Formula	Space group	Case	Theory	Remark	Surface energy [J/m2]	experimental value
GaBP2	P3m1	(11-20) surface, 3.5 Å film	MACE-MPA-0 (machine-learned potential)	-	0.44	-
(010) ordered InP<sub>0.6</sub>As<sub>0.4</sub> surface	Cm	t<sub>film</sub> = 8.6 Å	DFT-PBE	-	0.51	-
CuAl6	C2/m	(100) surface, 5.6 Å film	DFT-PBE	doubtful: it includes the strain energy of another functional's geometry	0.93	-
(11-20) ordered Cd<sub>0.5</sub>Zn<sub>0.5</sub>S<sub>0.5</sub>Se<sub>0.5</sub> surface	P3m1	t<sub>film</sub> = 8.2 Å	PBEsol+D3(BJ)	doubtful: it includes the strain energy of another functional's geometry	0.57	-
(100) ordered Ge<sub>0.25</sub>Si<sub>0.75</sub>O<sub>2</sub> surface	Cmmm	t<sub>film</sub> = 9.1 Å	DFT (r2SCAN)	doubtful: it includes the strain energy of another functional's geometry	1.50	-
(110) ZrTi<sub>3</sub>VN<sub>5</sub> surface	I4mm	t<sub>film</sub> = 4.3 Å	DFT-PBE	-	1.18	-
(110) TiPdSi surface	F-43m	t<sub>film</sub> = 8.2 Å	DFT-PBEsol	-	2.23	-
Ta2O5	Cmmm	(010) surface, 19.5 Å film	SevenNet-0+D3(BJ) (machine-learned potential)	-	0.85	-
(10-10) hexagonal Laves phase CaMg<sub>2</sub> surface	-	t<sub>film</sub> = 10.8 Å	MEAM (force field)	-	0.69	-
ZrS2	P21/c	(010) surface, 12.7 Å film	DFT-PBEsol	-	1.06	-
In	I4/mmm	(110) surface, 4.9 Å film	MACE-MPA-0 (machine-learned potential)	doubtful	0.41	In (I4/mmm): mean surface energy 0.63 J/m² (generally measured just below melting point)
(11-20) ordered Hg<sub>0.5</sub>Zn<sub>0.5</sub>Se surface	P3m1	t<sub>film</sub> = 8.3 Å	PET-OMAD-S (machine-learned potential)	-	0.19	-
(010) ordered Sc<sub>0.5</sub>Al<sub>0.25</sub>In<sub>0.25</sub>N surface	Cm	t<sub>film</sub> = 4.7 Å	MACE-MPA-0 (machine-learned potential)	-	1.94	-
FeAl	Pm-3m	(110) surface, 10.2 Å film	optB86b-vdW	doubtful: it includes the strain energy of another functional's geometry	2.33	-
(0001) hexagonal close-packed elemental lead surface	-	t<sub>film</sub> = 17.9 Å	DFT-PBE	-	0.25	Pb (Fm-3m): mean surface energy 0.62 J/m² (high temperature, printed temperature unit doubtful)
(110) CoCu<sub>3</sub> surface	Pmmm	t<sub>film</sub> = 4.1 Å	DFT-PBEsol	-	1.78	-
Pb2SeTe	Pmc21	(010) surface, 15.0 Å film	DFT-PBEsol	-	0.25	-
(010) Ni<sub>3</sub>In<sub>2</sub>Sb<sub>2</sub> surface	Cm	t<sub>film</sub> = 4.1 Å	DFT (r2SCAN)	doubtful: it includes the strain energy of another functional's geometry	1.02	-
(010) ordered In<sub>0.25</sub>Ga<sub>0.75</sub>As surface	Cm	t<sub>film</sub> = 6.1 Å	DFT-PBEsol	-	0.59	-
Zn5Se4Te	I-4m2	(100) surface, 6.2 Å film	DFT (LDA)	doubtful: it includes the strain energy of another functional's geometry	0.59	-
(100) Sr<sub>2</sub>TiSnO<sub>6</sub> surface	I4/m	t<sub>film</sub> = 11.1 Å	MACE-MPA-0 (machine-learned potential)	-	0.99	-
(110) Fe<sub>2</sub>PtNi surface	Pmmm	t<sub>film</sub> = 6.3 Å	PET-OMat-S (machine-learned potential)	-	1.90	-
(110) beta-strontium disilicide surface	I4<sub>1</sub>/amd	t<sub>film</sub> = 7.8 Å	PBEsol+D3(BJ)	doubtful: it includes the strain energy of another functional's geometry	1.14	-
(11-20) ordered SnSe<sub>0.2</sub>Te<sub>0.8</sub> surface	R-3m	t<sub>film</sub> = 8.8 Å	PET-OMat-S (machine-learned potential)	-	0.17	-